| Formula | Symmetry | Case | Theory | Remark | Net magnetic moment [μB per atom] |
|---|---|---|---|---|---|
| calcium ruthenium trioxide (CaRuO₃) | R3̄c | (112̄0)-oriented surface, 5.5 Å film | HSE12 | doubtful: the run may have ended in a false, metastable or unconverged electronic or spin state | 0.00 |
| CoAg₂Al₂ | I4mm | - | DFT-PBEsol | - | 0.07 |